Task: estimate the r2SCAN+rVV10 result for Ga(NEt2)3 adsorbed on α-cristobalite SiO2(101) with 4.9 single silanols per nm² (coverage 0.61 per nm², reacted: GaC12H31N3 (with H from the surface, on O)) (remark: this method missed its lab check; counts from the monomer, though the vapour can be largely dimers; other products may be lower).
Answer: ΔE_ads, reactive, from the gas phase (exothermic < 0) -2.74 eV